First-principles data

| Formula | Method | d(O_ads–Ir_surf), shortest [Å] | d(C_ads–Ir_surf), shortest [Å] | d_max(O-C) within the adsorbate [Å] | Longest C–C bond in the adsorbed species [Å] | d_max(C-F) within the adsorbate [Å] |
|---|---|---|---|---|---|---|
| CF3C(O)CC(CF3)O adsorbed on Ir(211) | rev-vdW-DF2 | 2.02 | 2.00 | 1.29 | 1.54 | 1.36 |